DFT results

With PBEsol, we obtain for the (0001) ilmenite-type LiNbO3 surface [R-3] (d_slab = 14.2 Å) a computed band gap of 3.98 eV. Measurements on bulk LiNbO3 (trigonal, R3c) find a band gap of 4.2 eV (single crystal). Calculations on the (100) Ru3Co4 surface [C2/m] (d_slab = 12.4 Å) with r2SCAN yield an electronic density of states near the Fermi level (within about 0.2 eV) of 1.546 states/eV per atom. Calculations on a neutral vacancy on the gallium sublattice (V_Ga) in a sheet of ordered In0.5Ga0.5S (36 atoms/cell) with r2SCAN yield a thickness t measured between outermost atomic centres of 5.007 Å, a mean outward displacement of first-shell atoms from the defect site of -0.532 Å and a max. displacement of host atoms of 1.278 Å. Calculations on the (001) surface of Ni2Cu3 [C2/m] (7.9 Å film) with r2SCAN yield a mean nearest-neighbor separation of 2.415 Å, a slab thickness d between the centres of the outermost atoms of 6.850 Å and a minimum nearest-neighbour distance of 2.375 Å. With PBEsol, we obtain for BiPd [P6_3/mmc] a ΔH_f of -0.33 eV per atom. With PBE, we obtain for ordered In0.25Ga0.25Al0.5N [Pm] an atomic volume of 12.2 Å^3/atom. Calculations on the (11-20) ilmenite-type LiTaO3 surface [R-3] (d_slab = 10.5 Å) with HSE06@PBE yield a computed band gap of 5.89 eV. Experiment gives bulk LiTaO3 (R3c) a band gap of 4.7 eV. With PBEsol, we obtain for ordered Sn0.2Si0.8 [C2] a mass per unit volume of 3.416 g cm⁻³, a mean nearest-neighbor separation of 2.399 Å, a unit-cell edge length a of 12.58 Å, a lattice parameter b of 5.651 Å, a cell length c of 8.898 Å and a ∠(a, c) of the conventional cell of 134.8 deg. Calculations on a free-standing 2D crystal of ordered W0.5Mo0.5STe [Cm] (2 monolayers) with rev-vdW-DF2 yield an electron affinity of 4.04 eV. Calculations on the (110) Fe4Ni surface [I4/m] (d_slab = 13.5 Å) with PET-OMat-S (machine-learned potential) yield a surface energy of 2.55 J/m². Calculations on the (010) Ni2CuAl3 surface [Cmmm] (d_slab = 12.3 Å) with PBE (remark: doubtful: it includes the strain energy of another functional's geometry) yield a surface energy of 1.44 J/m². Calculations on GaAl2As3 [Imm2] with PET-MAD-S 1.6 (machine-learned potential) yield an atomic volume of 22.9 Å^3/atom. Calculations on Ga2Al4AsPSb4 [P3m1] with PBE yield an alloy formation enthalpy from the P3m1 parent compounds GaAl2PSb2 and GaAl2AsSb2 of -0.598 meV/atom. Calculations on a neutral vacancy on the thallium sublattice (V_Tl) in TlI [I4/mmm] (I-rich chemical potentials, 32 atoms per supercell, biaxial ε_∥ = +1% in (001)) with r2SCAN (remark: doubtful: it includes the strain energy of another functional's geometry) yield a formation energy of 0.35 eV. With PET-MAD-S 1.6 (machine-learned potential), we obtain for the (110) surface of zinc-blende GaAs [F-43m] (4.1 Å film) a surface energy of 0.55 J/m². Experiment gives it a surface energy of 0.73 J/m² (single crystal, (110) face, indentation bend fracture). Calculations on the (110) Fe2PtPd surface [Pmmm] (d_slab = 6.5 Å) with LDA (remark: doubtful: it includes the strain energy of another functional's geometry) yield a surface energy of 2.23 J/m². With LDA, we obtain for B substituting for C (next to 6 Nb) in HfNbAlC [P-3m1] (1 in 8) an electronic density of states near the Fermi level (within about 0.4 eV) of 0.352 states/eV per atom. Calculations on the (11-20) MoSiC2 surface [P3m1] (d_slab = 7.8 Å) with r2SCAN yield an electron work function of 4.58 eV. With PBE+D3(BJ), we obtain for a sheet of BiSbTe3 [R3m] (2 layers) (remark: doubtful) an electron affinity of 4.31 eV. Calculations on KCuMoN2 [P-4m2] with PBE yield an atomic volume of 16.8 Å^3/atom. Calculations on phosphorus at the carbon position (P_C) (site 2 of 2) in Nb2W3C2N3 [P3m1] (on 1 of 8 sublattice sites) with PBEsol yield an electronic density of states near the Fermi level (within about 0.4 eV) of 0.268 states/eV per atom. Calculations on the (001) surface of AgAl5 [P2/m] (6.9 Å film) with LDA yield a mean nearest-neighbor separation of 2.810 Å, a slab thickness d between the centres of the outermost atoms of 4.676 Å and a minimum nearest-neighbour distance of 2.805 Å. With PBE, we obtain for a neutral vacancy on the oxygen sublattice (V_O) (6-fold site) in ordered SrZr0.5Ti0.5O3 [I4/m] (30 atoms/cell) a mean outward displacement of first-shell atoms from the defect site of 0.087 Å and a max. displacement of host atoms of 0.093 Å. With PBEsol, we obtain for iron at the tungsten position (Fe_W) (next to 2 Mo and 6 W) in TaW5Mo2 [Pm] (on 1 of 20 sublattice sites) an electronic density of states near the Fermi level (within about 0.4 eV) of 0.508 states/eV per atom, a spin polarization near the Fermi level of 6.54 % and a maximum spin magnetic moment on a single atom of 2.161 Bohr magnetons.